First-principles data

- InGaZnO$_{4}$ (amorphous, low density, 5.24 g/cm³), In atom (bonded to 6 O; to 5 O without the defect; 2.67 Å from the defect) at an O vacancy holding two H (charge +2; as one H on metal and a hydroxyl; the missing O was bonded to 1 In, 1 Ga and 1 Zn; nearest metals Ga at 1.6 Å, Zn at 2.0 Å, Zn at 3.0 Å, In at 3.0 Å and In at 3.6 Å): LAK on r2SCAN geometries (remark: such values missed their lab check, which had only other elements; a learned potential made the glass; the sign means little, as η is near 1) ¹¹⁵In NMR quadrupolar coupling parameter C_Q 181 MHz
- amorphous In-Zn oxide (In:Zn = 1:3), In atom (bonded to 5 O; 3.37 Å from the defect) at an O vacancy (charge +2; the missing O was bonded to 1 In and 3 Zn; nearest metals Zn at 2.1 Å, In at 2.2 Å, Zn at 2.3 Å, Zn at 2.4 Å and In at 3.4 Å): HSE06 on r2SCAN geometries (remark: such values missed their lab check, which had only other elements; a learned potential made the glass; includes a lasting rearrangement of the glass) ¹¹⁵In NMR quadrupolar coupling parameter C_Q -107 MHz